Calculated properties

formula, case, functional, remark, work of separation between the interfacial Al layer and the rest of the Al [J m-2]
coincidence interface of Al(111) with Ti(0001), "13:12 lattice match, 16.1° rotation, strains of 0.2% and 0.2% in Ti", RPBE, not checked against measurements; an idealized interface; a lower structure may exist; the misfit has moved into the conductor, 1.66